WHfS<sub>4</sub>, nanosheet by DFT (PBEsol) => density of states within about 0.2 eV of the Fermi level 0.508 states/eV per atom
monoclinic MnRhB<sub>2</sub>P<sub>2</sub> (space group Pm) by r2SCAN meta-GGA => density of states within about 0.2 eV of the Fermi level 0.210 states/eV per atom, spin polarisation near the Fermi level 9.70 %, largest spin moment on one atom 1.943 μB
cubic Co<sub>3</sub>GaN (space group Pm-3m) by DFT-LDA => density of states within about 0.2 eV of the Fermi level 0.885 states/eV per atom, spin polarisation near the Fermi level -10.98 %, largest spin moment on one atom 0.637 μB
orthorhombic Mn<sub>2</sub>Fe<sub>5</sub>Pt (space group Amm2), in the unit cell of Mn<sub>2</sub>Fe<sub>5</sub>Ni by DFT (PBE) => density of states within about 0.2 eV of the Fermi level 1.386 states/eV per atom, spin polarisation near the Fermi level 8.07 %, largest spin moment on one atom 2.197 μB
cubic Hf<sub>4</sub>C<sub>3</sub>N (space group Pm-3m) by DFT-LDA => density of states within about 0.2 eV of the Fermi level 0.180 states/eV per atom
B2 NiAl (space group Pm-3m) by r2SCAN meta-GGA => density of states within about 0.2 eV of the Fermi level 0.404 states/eV per atom, mean Fermi velocity 7.495 10⁵ m/s
rhombohedral Ti<sub>4</sub>VC<sub>2</sub>N<sub>3</sub> (space group R3m) by TPSS => density of states within about 0.2 eV of the Fermi level 0.406 states/eV per atom
Fe3Co3Ga2C (space group P4mm), at 4.5 GPa by DFT (PBEsol) => density of states within about 0.2 eV of the Fermi level 0.736 states/eV per atom, spin polarisation near the Fermi level -64.53 %, largest spin moment on one atom 2.365 μB
hexagonal tungsten mononitride (space group P6<sub>3</sub>mc), +4.5% equibiaxial strain in (0001) by DFT (PBEsol) => density of states within about 0.2 eV of the Fermi level 0.761 states/eV per atom, mean Fermi velocity 3.469 10⁵ m/s, energy relative to the unstrained cell 55.31 meV/atom, mean in-plane stress, positive in tension 15.13 GPa
Nb2Mo2S5Se3, sheet, +3% biaxial strain in its plane by DFT-LDA => density of states within about 0.2 eV of the Fermi level 0.503 states/eV per atom
monoclinic Ti<sub>3</sub>IrSi<sub>4</sub> (space group Pm), [001] axis strained uniaxially by -2% by DFT (PBEsol) => density of states within about 0.2 eV of the Fermi level 0.545 states/eV per atom, energy relative to the unstrained cell 2.341 meV/atom, uniaxial stress, positive in tension -2.669 GPa
trigonal Hf<sub>2</sub>S<sub>2</sub>SeTe (space group P3m1), in the unit cell of Mo<sub>2</sub>S<sub>2</sub>SeTe by DFT (PBE) => density of states within about 0.2 eV of the Fermi level 0.695 states/eV per atom
cubic HfTa<sub>3</sub>C<sub>4</sub> (space group Pm-3m), +3% equibiaxial strain in (111) by RPBE => density of states within about 0.2 eV of the Fermi level 0.301 states/eV per atom, energy relative to the unstrained cell 35.66 meV/atom, mean in-plane stress, positive in tension 15.84 GPa
monoclinic Ta<sub>2</sub>Nb<sub>4</sub>CN<sub>2</sub> (space group C2), [001] axis strained uniaxially by +1% by DFT (PBE) => density of states within about 0.2 eV of the Fermi level 0.335 states/eV per atom, energy relative to the unstrained cell 1.400 meV/atom, uniaxial stress, positive in tension 3.462 GPa
CuAl2 (space group Fm-3m), on the lattice of PtAl2 by DFT (PBE) => density of states within about 0.2 eV of the Fermi level 0.312 states/eV per atom, mean Fermi velocity 10.90 10⁵ m/s
L12 Fe3Ga (space group Pm-3m), +3% uniaxial strain along [001], other dimensions held by DFT-LDA => density of states within about 0.2 eV of the Fermi level 0.586 states/eV per atom, mean Fermi velocity 2.535 10⁵ m/s, spin polarisation near the Fermi level -11.14 %, largest spin moment on one atom 2.261 μB [expt.: unstrained Fe3Ga (Fm-3m): ordered moment 2.18 μB (for Fe, 298 K, site D)]
cubic Fe<sub>7</sub>W (space group Im-3m) by DFT (PBE) => density of states within about 0.2 eV of the Fermi level 0.580 states/eV per atom, spin polarisation near the Fermi level 10.17 %, largest spin moment on one atom 2.401 μB
gallium(III) antimonide, nanosheet by r2SCAN+D4 (remark: doubtful) => density of states within about 0.2 eV of the Fermi level 0.080 states/eV per atom
monoclinic WMo<sub>3</sub>N<sub>4</sub> (space group C2/m), -1.2% equibiaxial strain in (100) by r2SCAN meta-GGA => density of states within about 0.2 eV of the Fermi level 0.432 states/eV per atom, energy relative to the unstrained cell 6.411 meV/atom, mean in-plane stress, positive in tension -8.220 GPa
Nb2CN (space group P4/mmm), +0.75% shear strain between [110] and [001] by DFT (PBEsol) (remark: doubtful: the differences between the cells may be largely numerical noise or rounding) => density of states within about 0.2 eV of the Fermi level 0.431 states/eV per atom
TaMoS2Se2 (space group P-6m2) by rev-vdW-DF2 => density of states within about 0.2 eV of the Fermi level 0.495 states/eV per atom
CaLaNi2C6 (space group Fm-3m) by DFT (PBEsol) => density of states within about 0.2 eV of the Fermi level 0.877 states/eV per atom
cubic MnRhIn<sub>2</sub> (space group Fm-3m), at 3 GPa by DFT-LDA => density of states within about 0.2 eV of the Fermi level 1.021 states/eV per atom, mean Fermi velocity 2.968 10⁵ m/s, spin polarisation near the Fermi level -51.14 %, largest spin moment on one atom 3.251 μB
cubic RhAl<sub>3</sub> (space group Pm-3m) by WC => density of states within about 0.2 eV of the Fermi level 0.318 states/eV per atom, shear modulus (Hill average) 48.68 GPa, Young's modulus (Hill average) 131.4 GPa, elastic constant C11 214.9 GPa, elastic constant C12 111.3 GPa, elastic constant C44 46.68 GPa